DFT results

Mg2CoAl3 (space group P63/mmc) was studied in DFT (PBEsol) (remark: without LO-TO splitting), where its highest optical phonon frequency at Γ equals 477 cm⁻¹.
monoclinic AgIIn2S3 (space group Cm) was studied in HSE06 hybrid DFT, where its density equals 4.608 g/cm^3, its average nearest-neighbor distance ⟨d_NN⟩ equals 2.509 Å, its length of lattice vector a equals 13.71 Å, its b equals 4.022 Å, its c-axis length equals 7.428 Å and its ∠(a, c) of the conventional cell equals 99.44 deg.
orthorhombic MoPt4Zr (space group Pmmm) was studied in HISS, where its calculated energy band gap equals 0.00 eV.
rhombohedral CdMgO7Zn5 (space group R3m) was studied in DD-PBE0, where its calculated minimum vertical band gap equals 1.870 eV.
tetragonal Au2Si2Sr (space group I4/mmm) was studied in HSE06 hybrid DFT, where its lowest zone-centre optic mode frequency (negative when imaginary) equals 47.19 cm⁻¹.
Within r2SCAN meta-GGA, YZnGa (space group P63mc) (at 4 GPa) is found to have a V/N of 19.1 A^3/atom.
orthorhombic HgSe (space group Pnma) (-2.25% biaxial strain in the (100) plane) was studied in r2SCAN+D3(BJ), where its longest Se–X distance (X = first-shell neighbor) equals 2.625 Å and its ε_⊥ (normal to the (100) plane) equals 2.637 %.
Within DFT (PBEsol), tetragonal Cu2O4Sr (space group I41/a) (remark: doubtful) is found to have a conduction-band effective mass of 7.80 m_e.